orthorhombic NbPS (Immm, no. 71); DFT (PBE); formation energy -0.85 eV per atom
hexagonal EuF2 (P-62m, no. 189); r2SCAN+U, with Eu²⁺ and U = 5 eV; band gap with the 4f electrons by r2SCAN+U 2.19 eV